With PBEsol on r2SCAN geometries, we obtain for iron impurity atoms dissolved in MoC (P$\bar{6}$m2) (chemical potentials bounded by the elemental phases or spontaneous vacancy formation, competing compounds not considered) (remark: the same calculation in r2SCAN missed its lab check) a Mo-rich equilibrium activation enthalpy of diffusion via V_Mo, with its most stable site as the zero of energy of 9.37 eV and a C-rich equilibrium activation enthalpy of diffusion via V_Mo, with its most stable site as the zero of energy of 8.92 eV.